Simulation summary

| Compound | Space group | System | Theory | Remark | Result |
|---|---|---|---|---|---|
| Ga4InP5 | I-4m2, tetragonal | (100) surface plane, 3.9 Å slab | r²SCAN | - | ionization potential 5.6 eV |
| HgSnS2 | P-1, triclinic | (100) surface plane, 11.2 Å slab | HISS | - | calculated band gap 0.0 eV |
| CuAl2-type Ta2Ni | I4/mcm | - | r²SCAN | - | density of states within about 0.4 eV of the Fermi level 0.840 states/eV per atom |
| Co2NiSe4 | C2/m, monoclinic | (010) surface plane, 5.3 Å slab | r²SCAN | - | density of states within about 0.2 eV of the Fermi level 0.509 states/eV per atom; spin polarisation near the Fermi level -27.22 %; largest spin moment on one atom 0.951 μB |
| Al2Ga4PAs5 | R3, rhombohedral | neutral vacancy on the aluminum sublattice (V_Al) (site 2 of 2), 48-atom cell, chemical potentials of the pure elements | r2SCAN+rVV10 | - | formation energy 4.2 eV |
| Ag2CoRu | P-3m1, trigonal | - | r²SCAN | - | density of states within about 0.4 eV of the Fermi level 0.703 states/eV per atom; spin polarisation near the Fermi level -42.23 %; largest spin moment on one atom 1.989 μB |
| Rb5ClI4 | Immm, orthorhombic | (010) surface plane, 10.8 Å slab | HSE06 | - | calculated smallest direct gap 4.784 eV |
| InSc4N5 | R-3m, rhombohedral | neutral vacancy on the nitrogen sublattice (V_N) (site 3 of 3), 30-atom cell, chemical potentials of the pure elements | SevenNet-0 (machine-learned potential) | - | formation energy 2.0 eV |
| YCa8 | I4/mmm, tetragonal | - | r²SCAN | - | lattice constant a 11.67 Å; lattice constant c 5.530 Å; density 1.807 g/cm³; mean distance to the nearest neighbour 3.836 Å; shortest distance between two atoms 3.822 Å |
| Zr4Hf2Sc | R-3m, rhombohedral | (11-20) surface plane, 6.4 Å slab | PBEsol | doubtful: this method may have relaxed the cell to another structure than the given one | work function 3.3 eV |
| CuAl2-type iron digermanide | - | manganese substitutional on iron (Mn_Fe), 1/8 substitution | r2SCAN+rVV10 | - | density of states within about 0.4 eV of the Fermi level 0.399 states/eV per atom; spin polarisation near the Fermi level -2.95 %; net spin moment of the cell 13.97 μB; largest spin moment on one atom 2.486 μB |
| Al2InP3 | P3m1, trigonal | germanium substitutional on aluminum (Ge_Al) (site 4 of 4), 1/16 substitution | WC | doubtful: it includes the strain energy of another functional's geometry | substitution energy 1.7 eV |
| VW4CrN6 | P3m1 | In substituting for Cr, 1 in 4 | r²SCAN | doubtful | density of states within about 0.4 eV of the Fermi level 0.327 states/eV per atom; spin polarisation near the Fermi level -2.88 %; net spin moment of the cell 3.479 μB; largest spin moment on one atom 2.872 μB |
| InZr6Hf | P-6m2, hexagonal | neutral neon in an interstitial position (Ne_i), 24-site supercell | rSCAN | - | density of states within about 0.4 eV of the Fermi level 0.875 states/eV per atom |
| AlAgYLa | F-43m, cubic | (110) surface plane, 5.2 Å slab | PET-OMAD-S (machine-learned potential) | - | surface energy 0.8 J/m2 |
| Zn4SeTe3 | Pmm2, orthorhombic | - | HSE06 | - | lattice constant a 4.270 Å; lattice constant b 8.553 Å; lattice constant c 6.019 Å |
| stannite-type SnHgCu2Te4 | - | zirconium substitutional on mercury (Zr_Hg), 1/4 substitution | HSE06 | doubtful | largest spin moment on one atom 0.000 μB |
| IrNaK2H6 | Fm-3m, cubic | (110) surface plane, 11.3 Å slab | LDA | - | ionization potential 4.4 eV |
| MoZrO5 | C2/c, monoclinic | chlorine substitutional on oxygen (Cl_O) (site 2 of 3), 1/20 substitution | HSE06 | doubtful: it relaxed to a cell whose proportions differ from the given one's by over 8% | calculated widest gap near the Fermi level 1.943 eV; calculated gap between filled and empty levels 1.943 eV; net spin moment of the cell 1 μB; largest spin moment on one atom 0.472 μB |
| Cu2MgSe2 | R-3m, rhombohedral | (11-20) surface plane, 3.9 Å slab | optB86b-vdW | doubtful: it includes the strain energy of another functional's geometry | surface energy 0.5 J/m2 |
| Mg2Cd3SSe4 | R3m | (11-20) surface, 8.4 Å film | HISS | - | calculated band gap 3.1 eV |
| PtMn3Nb2 | P6_3/mmc, hexagonal | palladium substitutional on platinum (Pd_Pt), 1/6 substitution | PBEsol | - | substitution energy 1.0 eV |
| Ta6Nb | C2/m | (100) surface, 5.1 Å film | HSE03 | - | density of states within about 0.2 eV of the Fermi level 0.964 states/eV per atom |
| Ga8N3P3Sb2 | P1 | C substituting for N (site 3 of 3), 1 in 6 | r2SCAN+SOC | - | density of states within about 0.4 eV of the Fermi level 0.064 states/eV per atom |